Computed values

gas-phase dissociation SnF(hmds) → Sn(hmds) + F, hmds: bis(trimethylsilyl)amido
functional: B2GP-PLYP-D3(BJ)//ωB97X-D3(BJ)
remark: not checked against measurements
bond dissociation energy at 0 K: 5.23 eV

gas-phase dissociation InCl2(iPr-amd) → InCl(iPr-amd) + Cl, iPr-amd: N,N'-diisopropylacetamidinato
functional: B2GP-PLYP-D3(BJ)//ωB97X-D3(BJ)
remark: not checked against measurements
bond dissociation energy at 0 K: 4.06 eV

gas-phase dissociation B(CH2SiMe3)Cl2 → B(CH2SiMe3)Cl + Cl
functional: CCSD(T)//ωB97X-D3(BJ)
remark: not checked against measurements
bond dissociation energy at 0 K: 5.20 eV

gas-phase dissociation AsMe2(OiPr) → AsMe2 + OiPr
functional: CCSD(T)//ωB97X-D3(BJ)
remark: not checked against measurements
bond dissociation energy at 0 K: 3.24 eV

gas-phase dissociation GeH(NMe2)2 → GeH(NMe2) + NMe2
functional: CCSD(T)//ωB97X-D3(BJ)
remark: not checked against measurements
bond dissociation energy at 0 K: 1.28 eV

the gas-phase dissociation InMe2(iPr-amd) → InMe2 + iPr-amd, iPr-amd: N,N'-diisopropylacetamidinato
functional: PBE0-D3(BJ)//ωB97X-D3(BJ)
remark: not checked against measurements
bond dissociation energy at 0 K: 3.61 eV

dissociation of ZrCl$_{4}$(NH$_{3}$) into ZrCl$_{3}$(NH$_{3}$) and Cl in the gas phase
functional: CCSD(T)//ωB97X-D3(BJ)
remark: not checked against measurements
bond dissociation energy at 0 K: 4.79 eV

the gas-phase dissociation MgCp(NHtBu) → MgCp + NHtBu
functional: B2GP-PLYP-D3(BJ)//ωB97X-D3(BJ)
remark: not checked against measurements
bond dissociation energy at 0 K: 3.31 eV

gas-phase dissociation SbMe2(NEt2) → SbMe2 + NEt2
functional: ωB97M-V//ωB97X-D3(BJ)
remark: not checked against measurements
bond dissociation energy at 0 K: 2.17 eV

the gas-phase dissociation LaCl3(PMe3) → LaCl2(PMe3) + Cl
functional: ωB97M-V//ωB97X-D3(BJ)
remark: not checked against measurements
bond dissociation energy at 0 K: 5.70 eV

gas-phase dissociation Sc(NMe2)2(OH) → Sc(NMe2)2 + OH
functional: CCSD(T)//ωB97X-D3(BJ)
remark: not checked against measurements
bond dissociation energy at 0 K: 5.65 eV

gas-phase dissociation TiCl3(OEt) → TiCl2(OEt) + Cl
functional: CCSD(T)//ωB97X-D3(BJ)
remark: not checked against measurements; some of this molecule's thresholds have a large triples correction
bond dissociation energy at 0 K: 4.12 eV

gas-phase dissociation SnMe3(SMe) → SnMe3 + SMe
functional: CCSD(T)//ωB97X-D3(BJ)
remark: not checked against measurements
bond dissociation energy at 0 K: 3.13 eV

the gas-phase dissociation Ir(NMe2)2 → Ir(NMe2) + NMe2
functional: CCSD(T)//ωB97X-D3(BJ)
remark: not checked against measurements
bond dissociation energy at 0 K: 3.61 eV

gas-phase dissociation GeHEt3 → GeEt3 + H
functional: CCSD(T)//ωB97X-D3(BJ)
remark: not checked against measurements
bond dissociation energy at 0 K: 3.65 eV

the gas-phase dissociation AsH(NEtMe)2 → AsH(NEtMe) + NEtMe
functional: ωB97M-V//ωB97X-D3(BJ)
remark: not checked against measurements
bond dissociation energy at 0 K: 2.26 eV

the gas-phase dissociation TePh2 → TePh + Ph
functional: ωB97M-V//ωB97X-D3(BJ)
remark: not checked against measurements
bond dissociation energy at 0 K: 2.65 eV

gas-phase dissociation MnCp(CO)(PF3) → MnCp(PF3) + CO
functional: ωB97M-V//ωB97X-D3(BJ)
remark: not checked against measurements; a ground state's spin is unsure
bond dissociation energy at 0 K: 1.10 eV

gas-phase dissociation Zr(OMe)3(OSiMe3) → Zr(OMe)3 + OSiMe3
functional: PBE0-D3(BJ)//ωB97X-D3(BJ)
remark: not checked against measurements
bond dissociation energy at 0 K: 5.51 eV

dissociation of LaCl$_{3}$(CO) into LaCl$_{2}$(CO) and Cl in the gas phase
functional: PBE0-D3(BJ)//ωB97X-D3(BJ)
remark: not checked against measurements
bond dissociation energy at 0 K: 4.71 eV

gas-phase dissociation RhCp(CO)(thf) → RhCp(CO) + THF, thf: tetrahydrofuran
functional: r²SCAN-D4//ωB97X-D3(BJ)
remark: not checked against measurements; a ground state's spin is unsure
bond dissociation energy at 0 K: 1.07 eV

loss of SiH3 from Mn(SiH3)(CO)5 to give Mn(CO)5 in the gas phase
functional: r²SCAN-D4//ωB97X-D3(BJ)
remark: not checked against measurements
bond dissociation energy at 0 K: 2.48 eV

homolysis of the BBr$_{2}$(thf)–Br bond in gas-phase BBr$_{3}$(thf), thf: tetrahydrofuran
functional: CCSD(T)//ωB97X-D3(BJ)
remark: not checked against measurements
bond dissociation energy at 0 K: 4.13 eV

the gas-phase dissociation Sc(NCO)3 → Sc(NCO)2 + NCO
functional: CCSD(T)//ωB97X-D3(BJ)
remark: not checked against measurements
bond dissociation energy at 0 K: 5.44 eV